Computed values

Q: What does r2SCAN give for MgCd₃O₄ (Pm3̄m) (remark: doubtful: the cell and its end members may not have kept one structure)?
A: The mixing energy relative to MgO and CdO in the Fm3̄m structure is 106.7 meV/atom.